Computed values

Compound; Case; Method; Remark; Result
Zr diffusion along the coincident-site Cu(111)/Al2O3(0001) heterointerface (Al-terminated α-Al2O3); 13:4 supercell match, relative rotation 13.9°, with the strain (-4.2% and -4.2%) applied to Al2O3; PBEsol; "the same calculation in r2SCAN missed its lab check; an idealized interface; metastable, as the host can rebuild around the defect; the cell's two interfaces act on each other across the thin layer"; relative energy of the Zr interstitial or interstitialcy, referenced to the most stable Zr state there 1.36 eV
a-InZnO (In:Zn = 5:1); "In atom (neighbours O at 2.14, 2.19, 2.23, 2.27 and 2.50 Å; H at 1.79 Å; nearest metal In at 3.30 Å; 1.79 Å from the defect) at interstitial H (charge -1; as H on metal; nearest metals In at 1.8 Å, In at 2.2 Å, In at 2.8 Å, In at 3.0 Å and In at 3.3 Å)"; HSE06 ΔSCF on r2SCAN geometries; "not checked against measurements; a learned potential made the glass; the structure isn't a minimum in HSE06; usually not the lowest form at this charge; without the cell's charged background, about 0.2 eV higher per unit of positive charge"; ΔEB(In 3d) with respect to the pristine-film In average -0.11 eV